{"compound": "otherwise H-covered Si(111)", "system": "band of the umbrella of GeH3 bonded to Si (2 modes per cell) at the reacting site after the step Ge2H6(g) → GeH3* + GeH3* (at two neighbouring top atoms (bare Si and bare Si)), 1.2 nm² cell", "method": "r²SCAN+rVV10", "remark": "not checked against measurements; the product may have lower forms", "IR intensity per cell from the dynamic dipole normal to the surface [km/mol]": 130}
{"compound": "hydroxylated (101) face of α-cristobalite SiO2 with 4.9 OH nm⁻² present as single silanols", "system": "band of the rock of CH3 bonded to Si (the higher in wavenumber of 2 such; 2 modes per cell) at the reacting site after the step O-H* + SiMe3(NEt2) → O-SiMe2(NEt2)* + CH4, 1.6 nm² cell", "method": "PBEsol", "remark": "not checked against measurements; the product may have lower forms", "IR intensity per cell from the dynamic dipole normal to the surface [km/mol]": 26}
{"compound": "bare Ru(0001)", "system": "band of the symmetric Ru-C stretch of CH2 bonded to C and three Ru (mixed with the skeletal bend at Ru bonded to C and 9 Ru; one mode per cell) at the reacting site after the step ZnEt2 → ZnEt* + Et*, 1.0 nm² cell", "method": "PBEsol", "remark": "not checked against measurements; the product may have lower forms", "IR intensity per cell from the dynamic dipole normal to the surface [km/mol]": 0.0}
{"compound": "β-Si3N4(0001) with NH2 and NH coverages of 6.0 and 6.0 nm⁻²", "system": "band of the N-H stretch of hydrogen-bonded NH bonded to two Si (one mode per cell) at the reacting site after the step N-H* + B2H6 → N-B2H5* + H2, 1.5 nm² cell", "method": "PBEsol", "remark": "not checked against measurements; the product may have lower forms; rough, from few k-points", "in-plane infrared intensity Ix + Iy per cell [km/mol]": 430}
{"compound": "clean (110) surface of molybdenum", "system": "band of the symmetric Mo-C stretch of CH2 bonded to C and three Mo (mixed with the skeletal bend at CH2 bonded to C and three Mo; skeletal bend at Mo bonded to C and 10 Mo; one mode per cell) at the reacting site after the step ZnEt2 → ZnEt* + Et*, 1.1 nm² cell", "method": "rev-vdW-DF2", "remark": "not checked against measurements; the product may have lower forms", "IR intensity per cell from the dynamic dipole normal to the surface [km/mol]": 0.0}
{"compound": "bare amorphous InGaZnO4", "system": "band of the umbrella of CH3 bonded to Ga (mixed with the umbrella of CH3 bonded to two Zn; one mode per cell) at the reacting site after the step AlMe2* → AlMe* + Me* (earlier: AlMe3 monomer dissociates at its bond to Me), 1.2 nm² cell", "method": "rev-vdW-DF2", "remark": "not checked against measurements; one small patch, and a learned potential made the glass; the product may have lower forms", "IR intensity per cell from the dynamic dipole normal to the surface [km/mol]": 2.9}
{"compound": "hydroxylated monoclinic HfO2(-111), with 2.3 terminal OH and 2.3 bridging OH per nm²", "system": "band of the Mo-O stretch of O bonded to three Hf and Mo (mixed with the symmetric Mo-F stretch of F bonded to Hf and Mo; one mode per cell) at the reacting site after the step O-H* + MoF6 → O-MoF5* + HF, 1.3 nm² cell", "method": "r²SCAN+rVV10", "remark": "not checked against measurements; other bonds also changed, which the equation doesn't show; the product may have lower forms", "IR intensity per cell from the dynamic dipole normal to the surface [km/mol]": 180}
{"compound": "clean (111) surface of iridium", "system": "band of the rock of CH3 bonded to C (mixed with the twist of CH2 bonded to C and Ir; the higher in wavenumber of 2 such; one mode per cell) at the reacting site before the step Et* + H* → C2H6 (earlier: C2H6 dissociates at a bond to H), 1.0 nm² cell", "method": "r²SCAN+rVV10", "remark": "not checked against measurements", "IR intensity per cell from the dynamic dipole normal to the surface [km/mol]": 0.0}
{"compound": "OH-terminated α-Al2O3(0001) with 15.3 bridging OH nm⁻²", "system": "band of the Al-O stretch of OH bonded to two Al (3 modes per cell) at the reacting site after the step O-SiMe3* + Al2Me6 → O-Al2Me5* + SiMe4 (earlier: SiMe3(NMe2) binds at O-H and loses NMe2 as HNMe2), 1.4 nm² cell", "method": "PBEsol", "remark": "not checked against measurements; the product may have lower forms; less sure, as it couples to atoms that were held", "IR intensity per cell from the dynamic dipole normal to the surface [km/mol]": 50}